DFT results

Task: estimate the r²SCAN+U result for Mn8O29Sr16 [No. 1].
Answer: largest local moment 3.19 Bohr magnetons, magnetization 0.00 T and energy advantage of parallel spin alignment over the best alternative arrangement -27 meV per magnetic atom

Task: estimate the r2SCAN result for NaLa2Pd3 [Cmcm].
Answer: E_form -0.6 eV per atom